DFT results

[RPBE//r²SCAN+rVV10] silanol-terminated SiO2(101) in the α-cristobalite structure, αOH = 4.9 OH/nm² (single silanols only), reaction O-H* + SiMe2(NMe2)2 → O-SiMe2(NMe2)* + HNMe2 (first ligand exchange), 1.63 nm² slab cell (remark: not checked against measurements): adsorption energy before reaction (negative if bound) = 0.14 eV, reaction energy (from the separated reactants to the separated products) = -0.61 eV, reaction energy (from the separated reactants to the separated products, at the best site found) = -0.79 eV
[HSE06 at r²SCAN's lattice] ordered Hf0.5Zr0.5O2 (Pc), H_{i}–H_{i} center, polar orthorhombic phase, Hf and Zr in alternate (001) planes, charge 0, C1 symmetry, local vibrational mode: the 3rd highest of 4, mainly a rattling of the whole H2 molecule: harmonic wavenumber = 967 cm-1
[DD-RSH-CAM] trigonal LN, P_{O} (remark: an unsure finite-size correction; this method missed its lab check): transition level above valence band (+5/+3) = 3.91 eV, transition level below conduction band (+5/+3) = 2.38 eV
[r²SCAN] Ge (germanium) (P6_3/mmc), (0001) I1 intrinsic stacking fault: expansion normal to the fault = -0.028 Å
[r²SCAN+rVV10 on rescaled PBEsol geometries] RuAl (ruthenium aluminide) (Pm-3m), (4 4 -1) free surface, unreconstructed, vicinal to (110), most stable step-edge termination (PBEsol, mid-range chemical potentials), lowest-coordinated atom 7-fold Al, excess of 0.5 Al atoms per period relative to bulk plus terraces (remark: not checked against measurements): work function = 4.77 eV
[r²SCAN+rVV10//rev-vdW-DF2] reaction Ti(C6H6)2* → Ti(cyclo[CCHCHCHCHCH])(C6H6)* + H* on Si-terminated C54-TiSi2(111) precovered with 15.4 Si per nm², simulation cell of 1.82 nm² in the surface plane (remark: the same calculation in rev-vdW-DF2 missed its lab check on clean surfaces' barriers; the barrier may be too high, as the path starts above the reactants' lowest state; the layer is metastable; the barrier may be too low, as DFT didn't follow the whole path): energy of the transition state relative to the gas-phase reactant = -0.90 eV
[r²SCAN+rVV10] Fe-substituted polar orthorhombic ZrO2 with Fe on 18.8% of cation sites and 4.69% of the O sites vacant to compensate it, σ = 0, single SQS configuration, Zr26Fe6O61: density = 5.726 g/cm³, effective polar phonon frequency = 261 cm-1
[r²SCAN+rVV10] polar orthorhombic (Pca21) ZrO2 with Ce on 18.8% of the cation sites, stress-free, single Zr26Ce6O64 special quasirandom structure, collective polarization reversal through the nonpolar tetragonal intermediate: mean travel of the anions relative to the cations = 0.478 Å, effective charge of an anion over its travel = -1.96 e
[B3LYP-D4/C-PCM] third transition state in the aqueous cleavage of the Si-N bond of SiH2(NH2)-NHSiH3 (a cluster model of hydrogen-rich nitride or polysilazane) by water (helped by H3PO4), 3 further explicit waters, etchant at 1 mol/L, associative path; at this point: Si-O forms: Si-N distance (bond to the leaving group) = 1.976 Å, magnitude of the imaginary frequency = 111 cm-1, Si-O distance (forming bond) = 2.470 Å, angle between the forming bond and the bond to the leaving group = 88 degrees
[rev-vdW-DF2] Si-terminated (210) surface of TiSi (indexed with b < c < a) with a layer of adsorbed N atoms, simulation cell of 0.97 nm² in the surface plane (remark: not checked against measurements): mean formation energy per adsorbate (1.0 per nm², against N2(g)) = -1.21 eV, mean formation energy per adsorbate (4.1 per nm², against N2(g)) = -1.21 eV, mean formation energy per adsorbate (6.2 per nm², against N2(g)) = -1.11 eV, mean formation energy per adsorbate (8.2 per nm², against N2(g)) = -1.05 eV
[r²SCAN+rVV10//rev-vdW-DF2] reaction NiH(tmeda)Cl* → Ni(tmeda)Cl* + H* on Al/Ni-terminated NiAl(110), tmeda: tetramethylethylenediamine (remark: this method puts whole depositions too far uphill): reaction energy (each species adsorbed separately) = 0.10 eV
[HSE06] Ce-doped monoclinic HfO2 (P21/c) with 12.5% of cation sites substituted, σ = 0, single SQS configuration, Hf28Ce4O64 (remark: not checked against measurements): theoretical band gap (counting any defect levels) = 4.07 eV
[r²SCAN] In-Ga-Zn oxide (amorphous, 2:2:1 metal atomic ratio), Ga atom (bonded to 4 O at 1.81 to 1.88 Å), defect-free quenched configuration #2 (remark: such values missed their lab check; a learned potential made the glass): quadrupole coupling C_Q of ⁷¹Ga = 11.0 MHz, field-gradient asymmetry η = 0.63
[r²SCAN] 3C-SiC (F-43m) with Ga on 3.7% of the Si sites (1.8×10²¹ cm⁻³), periodic array of neutral dopants, at the undoped r2SCAN lattice, no spin-orbit coupling (remark: not checked against measurements; the Fermi level is uncertain): Fermi level below the valence band edge = 0.192 eV, Fermi level below the conduction band edge = 1.830 eV
[RPBE//rev-vdW-DF2] the reaction Hf(N(CH3)2)2N* → Hf(N(CH3)2)N* + N(CH3)2* on Hf/N-terminated HfN(100) (remark: the saddle has no imaginary mode on a rigid slab; the program warned about an electronic state): activation barrier from the adsorbed reactant = 1.41 eV
[ωB97X-D3(BJ)] gaseous TiOI⁺, singlet, cation of: iodooxotitanium: harmonic wavenumber (mode 1 of 3 in ascending order) = 191 cm-1, harmonic wavenumber (mode 2 of 3 in ascending order) = 369 cm-1, harmonic wavenumber (mode 3 of 3 in ascending order) = 1190 cm-1